We ran r2SCAN on TiV4NiGa2 (P-4m2, tetragonal) and found that its max. atomic moment is 1.01 Bohr magnetons, its magnetic polarization J is 0.00 T, its magnitude of the spin polarisation P at the Fermi energy is 0.00 % and its E(lowest non-FM order) − E(FM) is -11 meV per magnetic atom.